Relaxed structures from a DFT study of Nb on Si's site at the C core of the basal 30° Shockley partial in SiC (P63mc)

They can include metastable forms and reference structures, such as a clean host or a free molecule. Learned potentials proposed many of the starting structures, and made any amorphous part.

The defect in the dipole's cell (C448NbSi447, charge +1), relaxed in r2SCAN:
896
Lattice="19.1785 -20.1684 -0.681 18.2296 20.1684 0.7312 0 0 12.3107" pbc="T T T"
C 19.051 -2.834 0.148
Si 20.818 -2.2 0.126
C 10.177 -0.49 0.123
C 15.38 -0.33 0.066
C 17.269 -17.957 0.196
Si 20.83 -17.33 0.203
C 20.896 -5.353 0.237
Si 19.106 -4.729 0.222
C 24.431 -2.8 0.181
Si 15.488 -2.221 0.177
Si 26.208 -2.137 0.195
C 15.552 -15.435 0.286
C 20.886 -15.441 0.255
Si 19.111 -14.808 0.263
C 19.141 -12.913 0.291
C 24.5 -12.922 0.32
Si 15.585 -12.289 0.323
Si 20.924 -12.288 0.294
C 15.593 -10.404 0.321
C 20.932 -10.397 0.303
Si 17.369 -9.773 0.3
Si 22.713 -9.76 0.326
C 12.034 -7.895 0.348
C 17.361 -7.879 0.28
C 22.706 -7.86 0.317
Si 15.582 -7.262 0.292
Si 20.918 -7.244 0.281
C 15.56 -5.375 0.261
Si 13.781 -4.756 0.299
Si 24.473 -4.695 0.276
C 13.732 -2.859 0.253
C 13.806 -12.905 0.362
C 10.258 -10.393 0.423
C 26.288 -10.399 0.389
Si 12.038 -9.779 0.371
Si 10.255 -7.293 0.409
Si 26.284 -7.208 0.394
C 10.251 -5.416 0.413
C 26.28 -5.298 0.358
Si 10.224 -2.337 0.364
Si 28.07 -9.762 0.456
C 28.066 -7.852 0.48
Si 8.476 -4.809 0.504
Si 29.894 -4.697 0.545
C 31.672 -5.348 0.599
C 8.48 -2.938 0.562
C 29.939 -2.8 0.604
C 3.216 -2.847 0.672
Si 4.989 -2.225 0.662
Si 31.752 -2.191 0.692
C 5.059 -0.327 0.773
C 31.879 -0.297 0.839
Si 3.309 0.315 0.791
Si 8.622 0.28 0.775
Si 35.417 0.321 0.842
Si 30.141 0.344 0.911
C 3.423 2.204 0.886
C 8.836 2.145 1.036
C 30.202 2.242 1.025
Si 7.04 2.809 0.969
Si 33.738 2.845 0.963
C 7.086 4.697 1.011
Si 5.298 5.347 0.976
Si 7.11 7.869 1.049
Si 28.48 2.97 1.141
Si 10.705 5.322 1.147
Si 32.017 5.373 1.069
C 10.693 7.227 1.137
C 28.491 4.826 1.161
Si 26.71 5.418 1.238
C 26.709 7.296 1.229
Si 12.476 7.864 1.212
Si 28.488 7.901 1.169
C 12.466 9.76 1.219
Si 24.926 10.394 1.225
C 24.927 12.277 1.22
C 24.998 2.252 1.313
C 12.499 4.691 1.264
C 23.183 4.752 1.319
Si 16.08 5.353 1.326
Si 21.406 5.372 1.339
C 16.053 7.248 1.284
C 21.384 7.263 1.308
Si 17.829 7.877 1.304
Si 23.154 7.894 1.282
C 17.818 9.766 1.293
C 23.149 9.774 1.264
Si 14.25 10.394 1.264
Si 19.596 10.398 1.292
C 14.253 12.294 1.284
C 19.602 12.291 1.3
Si 12.472 12.926 1.251
Si 17.826 12.915 1.31
Si 23.155 12.902 1.27
C 17.851 14.805 1.342
C 23.171 14.787 1.303
Si 16.079 15.439 1.341
Si 21.405 15.427 1.34
Si 25.074 0.352 1.434
C 14.34 2.193 1.416
C 19.706 2.215 1.422
Si 12.528 2.796 1.357
Si 17.921 2.838 1.421
Si 23.224 2.864 1.368
C 17.866 4.726 1.355
C 16.13 17.334 1.403
Si 17.918 17.963 1.422
C 23.342 -0.298 1.521
Si 19.807 0.32 1.525
C 17.999 19.859 1.502
C 18.055 -0.322 1.56
Si 14.451 0.303 1.58
C 19.929 -17.959 1.728
Si 18.163 -17.328 1.744
C 16.391 -2.847 1.715
C 21.73 -2.823 1.688
Si 18.15 -2.211 1.673
Si 23.501 -2.181 1.685
C 12.652 -0.352 1.667
C 18.215 -15.439 1.796
Si 16.445 -14.806 1.825
Si 21.788 -14.811 1.804
C 21.818 -12.914 1.832
Si 18.251 -12.29 1.835
C 18.26 -10.402 1.838
Si 20.039 -9.767 1.838
C 14.696 -7.883 1.84
C 20.03 -7.872 1.822
Si 18.248 -7.254 1.812
C 18.225 -5.365 1.772
C 23.581 -5.334 1.817
Si 16.442 -4.741 1.781
Si 21.783 -4.718 1.77
C 27.206 -2.72 1.815
Si 12.827 -2.237 1.788
C 16.471 -12.913 1.853
Si 12.924 -12.278 1.911
Si 23.604 -12.289 1.856
C 12.928 -10.4 1.902
C 23.61 -10.394 1.872
Si 14.703 -9.775 1.863
Si 25.393 -9.756 1.918
C 25.387 -7.846 1.922
Si 12.915 -7.274 1.876
Si 23.597 -7.229 1.861
C 12.896 -5.385 1.855
Si 11.117 -4.777 1.94
Si 27.19 -4.652 1.904
Si 9.364 -9.781 1.97
C 9.361 -7.903 1.954
Si 7.586 -7.288 2.021
Si 28.965 -7.22 2.036
C 7.592 -5.412 2.048
C 11.073 -2.854 1.951
C 28.975 -5.316 2.053
Si 5.832 -4.759 2.109
Si 7.646 -2.266 2.14
Si 29.051 -2.159 2.145
Si 32.58 -4.721 2.162
C 5.866 -2.861 2.173
C 32.631 -2.824 2.23
Si 2.34 -2.21 2.223
Si 34.428 -2.201 2.27
C 7.766 -0.366 2.284
C 2.412 -0.314 2.306
Si 0.658 0.319 2.324
Si 5.988 0.293 2.318
Si 27.635 0.549 2.346
C 34.519 -0.306 2.369
Si 32.76 0.33 2.404
Si 4.334 2.827 2.446
C 29.273 -0.293 2.455
C 6.115 2.181 2.467
C 32.844 2.219 2.498
C 4.391 4.717 2.497
Si 31.091 2.86 2.566
C 9.793 4.658 2.645
C 31.125 4.749 2.614
Si 8.001 5.32 2.575
C 8.008 7.228 2.593
C 27.62 2.368 2.704
Si 9.782 2.747 2.654
Si 29.37 5.416 2.692
C 29.377 7.294 2.7
Si 9.793 7.86 2.664
C 9.787 9.762 2.686
Si 11.57 10.399 2.749
Si 25.852 2.916 2.822
C 25.827 4.79 2.796
Si 13.4 5.336 2.803
Si 24.055 5.395 2.842
C 13.377 7.236 2.764
C 18.721 7.255 2.849
C 24.043 7.28 2.819
Si 15.157 7.87 2.812
Si 20.494 7.883 2.844
Si 25.818 7.899 2.775
C 15.144 9.762 2.808
C 20.485 9.769 2.829
C 25.815 9.774 2.756
Si 16.926 10.395 2.83
Si 22.261 10.398 2.808
C 11.569 12.304 2.775
C 16.931 12.292 2.844
C 22.265 12.287 2.811
Si 15.152 12.917 2.833
Si 20.493 12.912 2.84
C 11.606 2.139 2.894
C 22.357 2.229 2.926
Si 15.244 2.828 2.944
Si 20.58 2.847 2.947
C 15.194 4.716 2.865
C 20.528 4.735 2.89
Si 18.748 5.362 2.886
C 15.177 14.809 2.865
C 20.514 14.8 2.873
Si 18.745 15.434 2.891
C 26.053 -0.247 2.987
Si 22.447 0.335 3.04
C 17.04 2.206 2.968
C 18.791 17.329 2.95
C 15.402 -0.335 3.109
C 20.7 -0.312 3.083
Si 17.153 0.312 3.074
C 19.051 -2.835 3.226
Si 15.495 -2.224 3.24
Si 20.816 -2.2 3.205
C 17.268 -17.957 3.273
Si 20.83 -17.331 3.28
C 20.886 -15.441 3.333
Si 19.111 -14.808 3.34
C 15.565 -5.379 3.335
C 20.896 -5.354 3.316
Si 19.106 -4.73 3.3
C 13.745 -2.87 3.311
C 24.447 -2.787 3.258
Si 26.236 -2.117 3.279
Si 11.787 0.254 3.275
C 15.553 -15.435 3.363
C 13.807 -12.905 3.439
C 19.141 -12.913 3.369
C 24.5 -12.922 3.397
Si 15.585 -12.29 3.399
Si 20.924 -12.288 3.371
C 15.593 -10.406 3.396
C 20.932 -10.398 3.381
Si 12.037 -9.781 3.447
Si 17.37 -9.774 3.377
Si 22.713 -9.762 3.404
C 12.033 -7.898 3.426
C 17.363 -7.881 3.356
C 22.705 -7.862 3.395
Si 15.585 -7.265 3.369
Si 20.918 -7.244 3.36
C 26.282 -5.298 3.435
Si 13.787 -4.764 3.371
Si 24.479 -4.689 3.353
C 10.257 -10.394 3.5
C 26.288 -10.401 3.467
Si 28.07 -9.762 3.533
Si 10.252 -7.3 3.479
Si 26.284 -7.208 3.47
C 10.245 -5.428 3.483
C 28.066 -7.852 3.557
Si 8.474 -4.804 3.583
Si 29.893 -4.698 3.628
C 8.472 -2.927 3.65
Si 10.226 -2.325 3.589
C 31.672 -5.349 3.677
C 3.213 -2.847 3.745
C 29.935 -2.802 3.695
Si 4.987 -2.225 3.731
Si 31.747 -2.186 3.777
C 5.059 -0.329 3.819
C 31.859 -0.293 3.935
Si 3.311 0.313 3.851
Si 8.585 0.266 3.877
Si 35.418 0.322 3.92
Si 30.101 0.352 4.006
C 3.422 2.203 3.962
Si 7.033 2.808 4.045
Si 33.738 2.846 4.041
C 10.216 -0.512 4.149
C 8.812 2.141 4.115
C 30.205 2.24 4.11
C 7.082 4.697 4.089
Si 5.297 5.347 4.053
Si 32.018 5.373 4.146
Si 7.11 7.866 4.126
Si 28.474 2.926 4.228
C 28.486 4.802 4.243
Si 10.704 5.306 4.211
C 10.692 7.217 4.21
Si 28.487 7.902 4.247
C 12.506 4.692 4.332
Si 26.712 5.412 4.317
C 26.709 7.292 4.307
Si 12.475 7.86 4.287
C 12.465 9.758 4.296
C 23.148 9.773 4.341
Si 14.249 10.393 4.341
Si 24.925 10.392 4.302
C 24.926 12.274 4.297
Si 12.472 12.926 4.328
Si 23.155 12.902 4.345
C 24.998 2.261 4.387
Si 12.544 2.801 4.42
Si 23.225 2.865 4.443
C 17.867 4.726 4.432
C 23.182 4.752 4.396
Si 16.082 5.352 4.402
Si 21.405 5.372 4.417
C 16.054 7.248 4.361
C 21.383 7.263 4.385
Si 17.83 7.877 4.381
Si 23.153 7.893 4.36
C 17.818 9.765 4.37
Si 19.596 10.397 4.37
C 14.253 12.293 4.362
C 19.602 12.291 4.378
Si 17.826 12.914 4.388
C 17.851 14.804 4.42
C 23.17 14.787 4.376
Si 16.079 15.438 4.419
Si 21.404 15.427 4.416
Si 25.112 0.369 4.495
C 14.362 2.192 4.486
C 19.707 2.215 4.5
Si 17.922 2.837 4.497
C 16.13 17.333 4.481
Si 17.917 17.963 4.5
C 18.049 -0.321 4.637
C 23.362 -0.289 4.582
Si 14.544 0.298 4.64
Si 19.803 0.32 4.603
C 17.998 19.859 4.581
C 12.852 -0.371 4.716
C 19.931 -17.96 4.806
Si 18.164 -17.329 4.822
Si 21.784 -4.716 4.847
C 16.389 -2.846 4.791
C 21.733 -2.82 4.763
Si 18.149 -2.21 4.75
Si 23.506 -2.174 4.757
C 18.215 -15.44 4.874
Si 16.445 -14.806 4.903
Si 21.788 -14.81 4.882
C 16.471 -12.913 4.931
C 21.818 -12.914 4.91
Si 18.251 -12.29 4.912
Si 23.605 -12.292 4.934
C 18.26 -10.403 4.916
Si 14.709 -9.782 4.94
Si 20.038 -9.768 4.916
C 14.708 -7.897 4.918
C 20.03 -7.872 4.9
Si 18.248 -7.255 4.889
Si 23.597 -7.229 4.937
C 12.931 -5.426 4.93
C 18.225 -5.365 4.85
C 23.582 -5.334 4.891
Si 16.442 -4.742 4.858
C 27.197 -2.73 4.896
Si 12.879 -2.267 4.858
Si 12.925 -12.279 4.988
C 12.93 -10.401 4.979
C 23.61 -10.396 4.95
Si 9.364 -9.781 5.048
Si 25.393 -9.757 4.995
C 9.362 -7.902 5.032
C 25.388 -7.846 4.999
Si 12.933 -7.295 4.952
Si 11.158 -4.851 5.003
Si 27.188 -4.656 4.982
C 11.172 -3.019 4.998
Si 7.585 -7.29 5.097
Si 28.964 -7.222 5.114
C 7.586 -5.417 5.121
C 28.972 -5.32 5.131
Si 5.825 -4.765 5.185
Si 32.582 -4.722 5.239
C 5.84 -2.875 5.249
Si 7.599 -2.262 5.2
Si 29.021 -2.147 5.224
C 32.636 -2.827 5.306
Si 2.344 -2.211 5.3
Si 34.431 -2.201 5.347
C 7.606 -0.365 5.303
C 2.423 -0.315 5.381
C 34.526 -0.306 5.445
Si 0.663 0.318 5.402
Si 5.92 0.3 5.385
C 29.161 -0.262 5.516
Si 32.772 0.331 5.474
C 6.101 2.185 5.546
Si 4.33 2.833 5.524
C 32.848 2.22 5.575
Si 31.095 2.862 5.641
C 4.389 4.72 5.575
Si 8.005 5.314 5.648
Si 9.807 2.741 5.708
C 9.8 4.652 5.718
C 31.127 4.751 5.691
C 8.01 7.223 5.671
Si 9.794 7.856 5.738
C 27.591 2.372 5.777
Si 29.371 5.418 5.762
C 13.377 7.235 5.841
C 29.378 7.295 5.775
C 9.787 9.759 5.762
C 25.815 9.774 5.833
Si 11.57 10.397 5.826
C 10.254 -0.527 5.9
Si 25.837 2.927 5.897
C 15.195 4.717 5.943
C 25.822 4.796 5.875
Si 13.402 5.336 5.877
Si 24.051 5.398 5.92
C 18.721 7.255 5.926
C 24.041 7.282 5.896
Si 15.157 7.87 5.889
Si 20.494 7.883 5.922
Si 25.817 7.899 5.852
C 15.144 9.761 5.886
C 20.485 9.769 5.907
Si 16.926 10.395 5.907
Si 22.261 10.398 5.886
C 11.569 12.303 5.852
C 16.931 12.291 5.922
C 22.266 12.287 5.888
Si 15.152 12.916 5.91
Si 20.493 12.911 5.917
C 15.178 14.808 5.942
C 20.514 14.799 5.95
C 25.946 -0.285 6.044
C 11.647 2.154 5.951
C 17.044 2.207 6.047
C 22.361 2.229 6.004
Si 15.25 2.829 6.018
Si 20.581 2.847 6.025
C 20.529 4.735 5.967
Si 18.749 5.361 5.964
Si 18.746 15.435 5.968
C 18.792 17.33 6.028
Si 22.458 0.335 6.109
Si 27.589 0.553 6.14
C 15.422 -0.333 6.207
C 20.707 -0.311 6.158
Si 11.886 0.264 6.165
Si 17.164 0.313 6.167
C 19.051 -2.834 6.304
C 24.431 -2.8 6.337
Si 15.505 -2.223 6.326
Si 20.818 -2.199 6.282
C 17.269 -17.957 6.352
Si 20.831 -17.331 6.36
C 15.552 -15.435 6.442
C 20.887 -15.442 6.41
Si 19.112 -14.808 6.418
C 19.141 -12.914 6.447
Si 20.925 -12.289 6.449
C 17.364 -7.882 6.435
Si 15.587 -7.267 6.447
Si 20.919 -7.244 6.437
C 15.568 -5.38 6.415
C 20.897 -5.353 6.393
Si 13.792 -4.768 6.448
Si 19.106 -4.729 6.377
Si 24.473 -4.695 6.431
C 13.757 -2.873 6.401
Si 26.208 -2.137 6.35
C 13.806 -12.905 6.518
C 24.503 -12.927 6.475
Si 15.585 -12.291 6.479
C 15.594 -10.407 6.477
C 20.932 -10.398 6.459
C 26.288 -10.401 6.544
Si 12.038 -9.782 6.526
Si 17.37 -9.774 6.455
Si 22.713 -9.761 6.481
C 12.036 -7.901 6.503
C 22.706 -7.86 6.473
Si 26.284 -7.209 6.549
C 26.28 -5.298 6.514
Si 10.258 -2.342 6.469
C 10.257 -10.395 6.579
Si 28.07 -9.763 6.61
C 28.066 -7.853 6.635
Si 10.254 -7.305 6.561
C 10.25 -5.437 6.558
Si 8.482 -4.807 6.641
Si 29.894 -4.697 6.7
C 8.495 -2.931 6.679
Si 8.667 0.226 6.737
C 31.672 -5.349 6.754
C 3.211 -2.849 6.825
C 29.939 -2.8 6.76
Si 4.984 -2.231 6.808
Si 31.752 -2.191 6.847
C 5.05 -0.334 6.91
Si 3.307 0.313 6.941
C 31.879 -0.297 6.994
Si 35.417 0.321 6.999
C 3.425 2.202 7.043
Si 30.141 0.344 7.066
Si 7.056 2.785 7.111
Si 33.738 2.845 7.119
Si 5.304 5.339 7.128
C 8.858 2.097 7.176
C 30.202 2.242 7.181
C 7.095 4.681 7.165
Si 32.017 5.373 7.224
Si 7.112 7.865 7.202
Si 28.48 2.97 7.296
C 28.49 4.826 7.317
Si 10.708 5.31 7.282
C 10.693 7.219 7.286
Si 28.488 7.9 7.325
C 12.507 4.696 7.409
Si 26.71 5.417 7.394
C 16.053 7.248 7.439
C 26.708 7.295 7.385
Si 12.476 7.86 7.364
Si 23.154 7.893 7.438
C 12.465 9.758 7.374
C 17.818 9.765 7.448
C 23.149 9.773 7.42
Si 14.25 10.393 7.419
Si 19.596 10.397 7.448
Si 24.925 10.393 7.381
C 14.253 12.293 7.439
C 24.927 12.275 7.376
Si 12.472 12.926 7.406
Si 23.155 12.9 7.423
C 24.998 2.252 7.468
Si 12.552 2.807 7.487
Si 23.224 2.864 7.524
C 17.867 4.726 7.511
C 23.182 4.751 7.475
Si 16.081 5.353 7.48
Si 21.405 5.371 7.495
C 21.384 7.263 7.463
Si 17.829 7.877 7.459
C 19.602 12.291 7.456
Si 17.826 12.914 7.465
C 17.851 14.804 7.498
C 23.168 14.783 7.455
Si 16.079 15.438 7.497
Si 21.404 15.425 7.494
Si 25.073 0.352 7.59
C 14.36 2.194 7.562
C 19.708 2.215 7.579
Si 17.923 2.838 7.576
C 16.13 17.334 7.559
Si 17.918 17.963 7.578
C 18.059 -0.321 7.721
C 23.341 -0.298 7.677
Si 14.505 0.302 7.71
Si 19.809 0.321 7.684
C 17.999 19.858 7.66
C 21.729 -2.822 7.844
Si 18.152 -2.21 7.831
Si 23.501 -2.181 7.84
C 12.75 -0.36 7.761
C 19.931 -17.96 7.884
Si 18.164 -17.329 7.899
C 18.226 -5.365 7.929
Si 16.444 -4.741 7.937
Si 21.782 -4.717 7.926
C 16.393 -2.846 7.874
Si 12.853 -2.251 7.925
C 18.216 -15.44 7.952
Si 16.446 -14.806 7.98
Si 21.791 -14.815 7.958
C 16.472 -12.914 8.009
C 21.82 -12.917 7.987
Si 18.252 -12.291 7.99
Si 23.606 -12.291 8.01
C 18.26 -10.402 7.994
C 23.61 -10.395 8.026
Si 14.705 -9.777 8.018
Si 20.039 -9.768 7.993
C 14.7 -7.887 7.995
C 20.031 -7.872 7.978
Si 12.921 -7.28 8.029
Si 18.249 -7.254 7.967
Si 23.597 -7.229 8.016
C 12.908 -5.396 8.007
C 23.581 -5.334 7.973
C 11.105 -2.899 8.041
C 27.206 -2.72 7.97
Si 12.924 -12.279 8.067
C 12.929 -10.4 8.058
Si 9.364 -9.78 8.127
Si 25.393 -9.756 8.072
C 9.362 -7.902 8.112
C 25.387 -7.846 8.077
Si 11.132 -4.799 8.065
Si 27.19 -4.653 8.059
Si 7.588 -7.285 8.175
Si 28.965 -7.22 8.191
C 7.595 -5.404 8.197
C 28.975 -5.316 8.208
Si 7.637 -2.304 8.236
C 7.739 -0.443 8.248
Si 5.827 -4.768 8.259
Si 32.58 -4.721 8.317
C 5.858 -2.878 8.319
Si 29.051 -2.159 8.3
C 32.631 -2.824 8.385
Si 2.343 -2.212 8.378
Si 34.429 -2.201 8.425
Si 5.991 0.279 8.435
C 2.42 -0.316 8.463
C 34.519 -0.306 8.526
Si 0.663 0.318 8.481
Si 27.635 0.549 8.502
C 29.273 -0.293 8.611
Si 32.76 0.329 8.56
C 6.138 2.167 8.623
Si 4.343 2.821 8.6
C 32.844 2.219 8.653
Si 31.091 2.86 8.722
C 4.398 4.711 8.652
Si 8.005 5.317 8.723
C 8.01 7.225 8.748
Si 9.824 2.753 8.782
C 9.803 4.661 8.79
C 31.125 4.749 8.769
Si 29.37 5.416 8.848
Si 9.794 7.857 8.815
C 9.787 9.759 8.839
C 27.62 2.368 8.859
C 13.376 7.237 8.919
C 29.377 7.294 8.856
Si 25.818 7.899 8.93
C 25.815 9.774 8.912
Si 11.57 10.397 8.904
C 11.569 12.303 8.93
C 11.652 2.162 9.028
Si 25.852 2.917 8.978
C 15.193 4.717 9.021
C 20.527 4.735 9.046
C 25.827 4.79 8.951
Si 13.4 5.339 8.956
Si 18.747 5.361 9.043
Si 24.055 5.395 8.998
C 18.721 7.255 9.005
C 24.043 7.28 8.974
Si 15.157 7.87 8.967
Si 20.494 7.883 9
C 15.144 9.761 8.963
C 20.485 9.769 8.985
Si 16.926 10.395 8.985
Si 22.261 10.398 8.964
C 16.931 12.292 8.999
C 22.266 12.287 8.966
Si 15.152 12.917 8.988
Si 20.493 12.911 8.996
C 15.177 14.809 9.02
C 20.514 14.799 9.029
Si 18.746 15.434 9.046
C 26.053 -0.247 9.143
C 17.04 2.207 9.125
C 22.356 2.229 9.082
Si 15.247 2.829 9.097
Si 20.579 2.847 9.104
C 18.793 17.329 9.107
C 20.699 -0.312 9.242
Si 17.153 0.312 9.237
Si 22.447 0.335 9.197
C 15.4 -0.331 9.275
Si 11.923 0.296 9.287
C 17.269 -17.957 9.428
Si 20.833 -17.333 9.435
C 19.049 -2.834 9.385
C 24.447 -2.787 9.413
Si 15.493 -2.221 9.4
Si 20.815 -2.199 9.362
Si 26.236 -2.117 9.434
C 15.553 -15.435 9.519
C 20.889 -15.443 9.487
Si 19.112 -14.809 9.495
C 19.142 -12.914 9.525
Si 20.925 -12.289 9.526
C 20.932 -10.398 9.536
Si 17.37 -9.773 9.532
C 17.362 -7.879 9.512
Si 15.584 -7.263 9.524
Si 20.918 -7.244 9.515
C 15.562 -5.375 9.492
C 20.895 -5.353 9.472
Si 13.784 -4.761 9.526
Si 19.105 -4.729 9.456
Si 24.479 -4.689 9.509
C 13.737 -2.863 9.472
C 13.807 -12.905 9.595
C 24.5 -12.921 9.553
Si 15.585 -12.29 9.555
C 15.593 -10.405 9.553
C 26.288 -10.4 9.621
Si 12.037 -9.778 9.603
Si 22.713 -9.762 9.558
C 12.034 -7.893 9.581
C 22.705 -7.862 9.551
Si 10.254 -7.291 9.634
Si 26.285 -7.208 9.625
C 10.251 -5.41 9.634
C 26.282 -5.298 9.59
Si 10.262 -2.397 9.644
C 10.257 -10.392 9.657
Si 28.071 -9.763 9.688
C 28.067 -7.853 9.712
Si 8.473 -4.798 9.735
C 10.382 -0.574 9.671
C 31.671 -5.349 9.832
Si 29.893 -4.698 9.783
C 8.475 -2.9 9.791
C 29.935 -2.802 9.85
C 3.22 -2.847 9.9
Si 4.997 -2.233 9.881
Si 31.747 -2.186 9.932
C 5.093 -0.333 9.972
Nb 8.657 0.234 10.015
Si 3.325 0.311 10.006
C 31.859 -0.293 10.09
Si 35.419 0.321 10.076
C 3.431 2.199 10.117
Si 30.101 0.352 10.161
Si 7.033 2.825 10.204
Si 33.738 2.846 10.196
C 7.086 4.706 10.244
Si 5.297 5.35 10.207
C 30.204 2.24 10.265
C 8.874 2.256 10.312
Si 32.018 5.373 10.301
Si 7.111 7.867 10.28
Si 28.474 2.926 10.383
C 28.486 4.802 10.398
Si 10.705 5.314 10.37
C 10.691 7.221 10.364
Si 12.476 7.861 10.443
Si 28.487 7.903 10.403
C 24.998 2.261 10.543
C 12.505 4.7 10.489
Si 26.712 5.413 10.472
C 16.052 7.247 10.518
C 21.384 7.264 10.541
C 26.71 7.293 10.462
Si 17.829 7.877 10.537
Si 23.154 7.894 10.515
C 12.465 9.758 10.452
C 17.818 9.765 10.526
C 23.149 9.774 10.497
Si 14.25 10.394 10.496
Si 19.596 10.397 10.525
Si 24.926 10.394 10.457
C 14.253 12.293 10.517
C 19.602 12.291 10.534
C 24.928 12.278 10.452
Si 12.472 12.926 10.483
Si 17.826 12.914 10.543
Si 23.155 12.9 10.501
C 23.171 14.784 10.532
C 14.357 2.196 10.644
Si 12.548 2.816 10.577
Si 23.225 2.865 10.599
C 17.864 4.726 10.589
C 23.182 4.753 10.552
Si 16.078 5.352 10.56
Si 21.405 5.372 10.572
C 17.851 14.804 10.576
Si 16.079 15.438 10.575
Si 21.406 15.426 10.571
C 16.131 17.333 10.636
C 23.363 -0.289 10.738
Si 25.113 0.369 10.65
C 19.704 2.215 10.658
Si 17.918 2.837 10.655
Si 17.919 17.963 10.655
C 18 19.858 10.737
C 18.04 -0.32 10.801
Si 14.521 0.305 10.804
Si 19.799 0.32 10.763
C 21.733 -2.82 10.919
Si 18.144 -2.21 10.91
Si 23.506 -2.174 10.913
C 12.796 -0.352 10.879
C 19.933 -17.961 10.96
Si 18.165 -17.33 10.976
C 18.216 -15.44 11.029
Si 21.787 -14.809 11.037
Si 18.246 -7.253 11.045
C 18.221 -5.364 11.006
C 23.582 -5.334 11.047
Si 16.437 -4.738 11.016
Si 21.784 -4.716 11.003
C 16.381 -2.842 10.953
Si 12.86 -2.252 11.016
Si 16.445 -14.806 11.058
C 16.471 -12.913 11.087
C 21.818 -12.913 11.065
Si 12.925 -12.277 11.143
Si 18.251 -12.29 11.068
Si 23.604 -12.289 11.089
C 12.929 -10.398 11.135
C 18.26 -10.402 11.071
C 23.61 -10.394 11.105
Si 14.707 -9.778 11.096
Si 20.038 -9.768 11.071
C 14.703 -7.891 11.073
C 20.029 -7.871 11.055
Si 12.928 -7.286 11.108
Si 23.597 -7.229 11.092
C 12.921 -5.41 11.088
Si 27.188 -4.656 11.137
C 27.197 -2.73 11.051
Si 9.366 -9.775 11.204
Si 25.393 -9.756 11.15
C 9.365 -7.892 11.189
C 25.388 -7.845 11.154
Si 11.149 -4.827 11.165
C 11.141 -2.969 11.161
Si 7.587 -7.286 11.252
Si 28.965 -7.222 11.269
C 7.59 -5.408 11.279
C 28.972 -5.32 11.286
Si 5.823 -4.769 11.341
Si 32.582 -4.722 11.394
C 5.841 -2.877 11.407
Si 7.605 -2.299 11.394
Si 29.021 -2.147 11.379
C 32.636 -2.827 11.461
Si 2.349 -2.211 11.456
Si 34.431 -2.201 11.502
C 2.434 -0.315 11.536
C 7.602 -0.425 11.631
C 34.526 -0.306 11.6
Si 0.668 0.318 11.556
Si 5.916 0.307 11.559
Si 32.772 0.331 11.629
C 29.161 -0.262 11.672
C 6.11 2.188 11.701
C 32.848 2.22 11.73
Si 4.329 2.835 11.679
C 4.39 4.721 11.73
Si 31.095 2.863 11.796
C 31.127 4.751 11.846
Si 8.004 5.328 11.811
C 8.008 7.232 11.827
C 27.591 2.372 11.932
Si 9.815 2.797 11.905
C 9.804 4.688 11.892
Si 29.372 5.419 11.917
C 29.378 7.295 11.93
Si 9.794 7.859 11.896
C 9.787 9.761 11.918
C 25.822 4.797 12.03
Si 13.397 5.336 12.041
C 13.374 7.235 11.999
Si 15.156 7.87 12.045
Si 25.818 7.901 12.007
C 15.144 9.761 12.041
C 25.816 9.777 11.988
Si 11.57 10.398 11.982
Si 22.261 10.398 12.042
C 11.569 12.303 12.008
C 22.267 12.288 12.044
C 11.632 2.176 12.108
Si 25.837 2.927 12.053
C 15.19 4.716 12.102
C 20.529 4.735 12.123
Si 18.748 5.361 12.12
Si 24.052 5.399 12.075
C 18.722 7.255 12.082
C 24.042 7.283 12.052
Si 20.494 7.883 12.078
C 20.486 9.769 12.062
Si 16.926 10.395 12.063
C 16.931 12.291 12.077
Si 15.152 12.917 12.066
Si 20.493 12.912 12.073
C 15.178 14.808 12.098
C 20.516 14.801 12.106
Si 18.747 15.435 12.124
C 25.947 -0.285 12.199
C 17.034 2.207 12.207
C 22.36 2.229 12.159
Si 15.239 2.828 12.181
Si 20.58 2.847 12.18
C 18.796 17.33 12.184
C 20.707 -0.312 12.314
Si 11.824 0.297 12.327
Si 17.142 0.313 12.327
Si 22.458 0.335 12.264
Si 27.589 0.553 12.296
